First-principles data

According to BLYP, Ir3Ni2Cu (space group P3m1) (remark: doubtful: it includes the strain energy of another functional's geometry) has a ΔEf of 0.14 eV atom⁻¹.

According to HSE, ScCu4Cd (space group F-43m) has a ΔEf of -0.24 eV atom⁻¹.

At the r²SCAN level, InAl2Ga2P3As2 (space group Cm) shows a ΔEf of -0.54 eV atom⁻¹.

According to MACE-MPA-0 (machine-learned potential), CsLiOsO4 (space group I-4) has a ΔEf of -1.53 eV atom⁻¹.